DFT results

Task: estimate the r²SCAN result for ScZrPd2Sn2 (space group R3m, #160).
Answer: permittivity at 633 nm (ε1) 14 and permittivity at 633 nm (ε2) 13

Q: What does r²SCAN give for Pd2AuBi2 (space group C2/m)?
A: The permittivity at 633 nm (ε1) is -6.4 and the permittivity at 633 nm (ε2) is 25.

Task: estimate the r²SCAN+rVV10 result for rhombohedral P.
Answer: permittivity at 633 nm (ε1) 6.4 and permittivity at 633 nm (ε2) 38

Task: estimate the r²SCAN result for La3RhIrPtSn3 (space group P-6, #174).
Answer: permittivity at 633 nm (ε1) 4.3 and permittivity at 633 nm (ε2) 21